crystal & method & remark & diffusion barrier of the Mo_RuV_Ru pair [eV] \\
\hline
diffusion of molybdenum in bulk ruthenium & r²SCAN & this method missed its lab check & 2.45 \\